formula	case	method	remark	energy of the overall reaction per atom removed [eV]
fluorinated monoclinic ZrO2(-111), with 18.0 F per nm²	reaction Zr* + 4 F* + 2 NH3(g) → Zr vacancy + ZrF4(NH3)2(g) at a top Zr atom (originally bonded to already come out onto the surface, 6.4 Å from its site, and has 6 F), in a rebuilt form of the surface, 1.33 nm² cell	rev-vdW-DF2//r2SCAN+rVV10	not checked against measurements; the surface has many rebuilt forms, and lower ones may exist; the surface is metastable, as it has a lower form	0.33
fluorinated α-Al2O3(0001) with 10.2×10¹⁴ F/cm²	reaction Al* + 3 F* + 3 CH4(g) → Al vacancy + Al(CH3)3(g) + 3 HF(g) at a top Al atom (originally bonded to 3 F and 3 O), on a reconstructed surface, cell area 1.37 nm²	RPBE//r2SCAN+rVV10	r2SCAN+rVV10 missed its lab check on which materials etch; the starting site has a lower form; the surface has many rebuilt forms, and lower ones may exist	8.45